Calculated properties

According to r2SCAN, HfV2Fe9 (R-3m, no. 166) has a ρλ product along the least favorable axis of 24.1 ×10⁻¹⁶ Ω m² and a degree of spin polarization of the current of 65 %. At the r2SCAN level, BaAg (Pm-3m, no. 221) shows a L* of 65, an a* value of -5, a color parameter b* of -19 and a chroma C* of 20. At the r2SCAN level, La2Rh3ZnP4 (P-4m2, no. 115) shows a ρλ product along the least favorable axis of 44.9 ×10⁻¹⁶ Ω m². At the r2SCAN+rVV10 level, EuMn2Sb2 (P-3m1, no. 164) shows a band center ε_5s − E_F of occupied Sb states of -9.93 eV, a 5p-projected electron count per Sb site in the occupied bands of 4.2 and a band center ε_5p − E_F of occupied Sb states of -3.00 eV.